At the LAK level, boron replacing carbon in niobium carbide (space group I4/mmm, No. 139) (+1.6% biaxial strain in the (001) plane, 1/16 doping) shows a density of states within about 0.4 eV of the Fermi level of 0.355 states/eV per atom.
At the DFT-r2SCAN level, Ca$_{4}$Te$_{3}$Se (space group Pm$\bar{3}$m, No. 221) shows a mean electron effective mass of 0.35 m_e.
At the vdW-DF-cx level, the neutral zinc vacancy (site 1 of 2) in CdZn$_{2}$Se$_{3}$ (space group P6$_{3}$mc, No. 186) (48-atom cell, chemical potentials of the pure elements) (remark: doubtful: it includes the strain energy of another functional's geometry) shows a formation energy of 2.88 eV.
At the DFT (LDA) level, the (110) surface of CoNi3B2 (space group Fmm2) (7.3 Å film) shows a density of states within about 0.2 eV of the Fermi level of 0.955 states/eV per atom, a spin polarisation near the Fermi level of -30.43 % and a largest spin moment on one atom of 0.906 μB.
At the PET-OMat-S (machine-learned potential) level, the (10$\bar{1}$0) face of diniobium carbide (space group P$\bar{3}$m1, No. 164) (d$_{slab}$ = 8.1 Å) shows a surface energy of 2.74 J/m2.
At the PBE+D3(BJ) level, Cd$_{2}$ZnCl$_{6}$ (space group C2/m, No. 12) shows a lowest optical phonon at the zone centre (negative if imaginary) of 34.28 cm⁻¹.
At the DFT (LDA) level, an atomically thin sheet of 4H(b)-tantalum diselenide (1L) (remark: doubtful: it includes the strain energy of another functional's geometry) shows a formation energy of -0.69 eV/atom.
At the DFT-PBEsol level, Co2ZrSi2 (space group I4/mmm) shows a density of states within about 0.4 eV of the Fermi level of 0.565 states/eV per atom.